As measured, SrTiO3 (Pm-3m) at ambient pressure has a density of 5.117 g/cm³ (single crystal). As measured, SrTiO3 (cubic perovskite, Pm-3m) at ambient pressure has a = 3.9 Å (ceramic, 298 K, powder XRD). We ran PBEsol on tausonite (strontium titanate) (pressure: 2 GPa) and found that its a-axis length is 3.882 Å, its density is 5.207 g/cm³, its mean nearest-neighbour distance is 2.102 Å, its shortest Ti nearest-neighbour distance is 1.941 Å, its largest Ti–ligand distance in the first coordination shell is 1.941 Å and its dilatation ΔV/V is -1.045 %.
We ran rSCAN on A15 Ti3Ir (space group Pm-3n) (remark: doubtful: it includes the strain energy of another functional's geometry) and found that its ΔHf is -0.61 eV/atom.